Calculated properties

Within r²SCAN, an orthorhombic PuWC₂(001) slab (space group #62) (outermost layer C, subsurface W) is found to have an outward relaxation of surface C atoms relative to the slab center of -0.19 Å.
Within r²SCAN, a tetragonal CaCrO₄(100) slab (space group #141) (outermost layer O, subsurface CaCrO₂) is found to have an outward relaxation of surface O atoms relative to the slab center of -0.02 Å.
Within r²SCAN+U, a rhombohedral FeGaF₆(011̄2) slab (space group #148) (outermost layer half a plane of F, subsurface 2 F, FeGa, 2 F and 2 F) is found to have an outward relaxation of surface F atoms relative to the slab center of 0.01 Å.
Within r²SCAN, the (10-11) surface of SrRuO3 (space group R-3c) (ending in half a plane of SrO over O) is found to have an outward relaxation of surface Sr atoms relative to the slab center of -0.02 Å and an outward relaxation of surface O atoms relative to the slab center of -0.17 Å.
Within r²SCAN+rVV10, a monoclinic Sn₂SiS₄(010) slab (space group #14) (outermost layer S, subsurface S and S) is found to have an outward relaxation of surface S atoms relative to the slab center of 0.01 Å.
The (001) surface of Co2(TeO3)F2 (space group Pnma) (ending in Te over 2 O (out of O2F2), 2 F (out of O2F2), O and 2 Co) was studied in r²SCAN+U, where its outward relaxation of surface Te atoms relative to the slab center equals -0.23 Å.
a rhombohedral Sc₂S₃(112̄6) slab (space group #148) (outermost layer 2 S, subsurface ScS) was studied in r²SCAN, where its outward relaxation of surface S atoms relative to the slab center equals -0.03 Å.
Within r²SCAN, the (001) surface of SrTm2O4 (space group Pnma) (ending in O over O and Sr) is found to have an outward relaxation of surface O atoms relative to the slab center of -0.20 Å.